Computed values

With HISS, we obtain for Na3VF6 [P21/c] (remark: doubtful) a theoretical largest gap near E_F of 5.313 eV. Calculations on the MnZn2N3(100) surface [Cmc21, #36] (9.4 Å film) with r²SCAN+rVV10 (remark: not the ground state) yield a maximum atom-resolved spin moment of 1.724 Bohr magnetons. Calculations on the (010) face of Mg2SiO4 (magnesium orthosilicate) [Fddd, #70] (4.7 Å film) with DFT-PBEsol yield a specific surface energy of 0.7 J/m2. With DFT-r2SCAN, we obtain for BaSrB2F10 [Imm2, #44] a mean atomic volume of 13 Å3/atom. Calculations on chlorine-site bromine in BaH2O7Cl2 [C2/c, #15] (1 in 4) with DFT-r2SCAN yield a substitutional energy of 0.4 eV. With HISS, we obtain for the MgNbCo2(110) surface [Fm-3m, #225] (4.2 Å film) a theoretical band-gap energy of 0.0 eV. Calculations on the Ga5As4Sb(100) surface [I-4, #82] (18.2 Å film) with DFT-r2SCAN yield a specific surface energy of 1.0 J/m2. Calculations on the Pt4Sn(001) surface [Imma, #74] (22.0 Å film) with rMS-RPBEl yield a density of states within about 0.2 eV of the Fermi energy of 0.774 states/eV per atom. With DFT-r2SCAN, we obtain for the Ba3Zn4Ge2(110) surface [C2/m, #12] (12.4 Å film) a density of states within about 0.2 eV of the Fermi energy of 0.588 states/eV per atom. With HISS, we obtain for the MoCoNi2Si5(100) surface [I-4m2, #119] (3.8 Å film) a density of states within about 0.2 eV of the Fermi energy of 0.443 states/eV per atom. Calculations on the Ca2Au3Zn6(10-10) surface [P-62m, #189] (19.8 Å film) with DFT-HSE06 (remark: doubtful: it includes the strain energy of another functional's geometry) yield a specific surface energy of 0.9 J/m2. With rev-vdW-DF2, we obtain for the (111) surface of PdTl2Cl6 [Fm-3m] (11.2 Å film) (remark: doubtful: it includes the strain energy of another functional's geometry) a specific surface energy of 0.2 J/m2. With DFT-HSE06, we obtain for neutral silver on the tin site (site 2 of 3) in La2Ag3CuSn4 [P-4m2, #115] (30-atom cell, from the pure elements) (remark: doubtful: it includes the strain energy of another functional's geometry) a formation energy of 0.3 eV. With GFN1-xTB (tight binding), we obtain for the neutral carbon vacancy (next to 3 Si and 1 Sn) in SnSi5C2Ge4 [P1, #1] (24-atom cell) a density of states within about 0.4 eV of the Fermi energy of 0.243 states/eV per atom. Calculations on arsenic-site selenium in Ag2ZnAsS4 [I-4, #82] (1 in 4) with DFT-r2SCAN yield a lattice parameter along the a axis of 5.794 Å, a c of 10.66 Å, an average distance from the dopant site to its 4 nearest neighbors of 2.441 Å and a relative change in volume per atom of 0.649 %. Calculations on the Zr2N2O(001) surface [C2/m, #12] (13.4 Å film) with DFT-r2SCAN yield a theoretical band-gap energy of 0.0 eV. Calculations on the Zr3Se4(110) surface [C2/m, #12] (10.4 Å film) with DFT-PBEsol yield a specific surface energy of 0.9 J/m2. With MS1, we obtain for germanium-site indium in IrRhGe4 [Fddd, #70] (1 in 16) a density of states within about 0.4 eV of the Fermi energy of 0.418 states/eV per atom. Calculations on SnSiGe2 [Pm] with r²SCAN+rVV10 yield a theoretical gap between the highest occupied and lowest unoccupied levels of 0.000 eV. With r²SCAN+SOC, we obtain for scandium-site zirconium in Sc2HfRh9 [P4/mmm, #123] (1 in 8) a density of states within about 0.4 eV of the Fermi energy of 0.865 states/eV per atom. With HSE12, we obtain for Ga7P4As2Sb [Cm, #8] a theoretical largest gap near E_F of 0.842 eV and a theoretical gap between the highest occupied and lowest unoccupied levels of 0.842 eV. Calculations on Sr4BiSbBr2 [P21/m, #11] with MACE-MPA-0 (machine-learned potential) yield a mean atomic volume of 39 Å3/atom. With DFT-HSE06, we obtain for barium-site calcium in BaNiO3 (barium nickelate) [P63mc, #186] (1 in 6) a substitutional energy of 0.7 eV. Calculations on RbK2NbO4 [I-42m, #121] with DFT-r2SCAN yield an average electron effective mass of 0.60 m₀. Calculations on Ba3Al4 [Immm, #71] with DFT-PBEsol yield a bulk modulus K of 26 GPa. Calculations on the Li2PtAl(110) surface [F-43m, #216] (8.5 Å film) with DFT-r2SCAN yield a mean nearest-neighbour (NN) spacing of 2.527 Å, a slab thickness d between the centres of the outermost atoms of 6.932 Å and a minimum distance between any two atoms of 2.450 Å. With DFT-HSE06, we obtain for the CaCuBi(10-10) surface [P63mc, #186] (15.9 Å film) (remark: doubtful) an E_vac − E_CBM of 3.9 eV. With HSE12, we obtain for the In4AlN2As3(11-20) surface [R3m, #160] (7.8 Å film) (remark: doubtful: this k-mesh is coarse for a metal) an E_vac − E_CBM of 4.3 eV. With DFT (LDA), we obtain for TiRuBi2O8 [Amm2] (remark: doubtful: it includes the strain energy of another functional's geometry) a ΔE_f of -1.9 eV/atom. With DFT-r2SCAN, we obtain for neutral bismuth on the rhodium site in RhPt2Bi4 [C2/m, #12] (28-atom cell, from the pure elements) a formation energy of 2.4 eV. Calculations on Nb2Se [P4/nmm] with rev-vdW-DF2 yield a density of states within about 0.2 eV of the Fermi energy of 0.654 states/eV per atom. Calculations on a neutral H interstitial in NaSrLaBr6 [P3] (27-atom cell) with DFT-r2SCAN yield a total spin magnetic moment of the cell of 1 Bohr magnetons.